First-principles data

Compound  Case  Theory  Remark  Electric displacement field at the center of the film [μC/cm²]
short-circuited capacitor of tetragonal P4mm KNbO3(001) with TiC(001) electrodes  16 cation planes thick, ending in NbO2 below and KO above, rock-salt TiC strained to fit the film, abrupt single-domain model, polarized toward the top interface  r2SCAN+rVV10  not checked against measurements; the electrode is strained by up to 8.1%; sensitive to the k-mesh; carriers spilled into the film in r2SCAN+rVV10, so barriers and fields reflect a pinned band edge, not the interface  25.9